DFT results

When Al(Y) in cubic yttria (space group Ia-3, cubic) (charge +2, spin 1, on the Y site with 6 O at a mean 2.28 Å, about C2 symmetry, nucleus: Y with 6 O at 2.22 to 2.48 Å, 2.34 Å from the atom with the most spin, mean of 2 alike) is calculated with DFT-HSE06 (remark: the isotropic part lacks core polarization), the ⁸⁹Y HFC principal value (smallest in magnitude) is 2.58 MHz, the yttrium-89 principal hyperfine coupling of intermediate magnitude is 2.63 MHz and the ⁸⁹Y principal hyperfine coupling constant (largest in magnitude) is 2.92 MHz.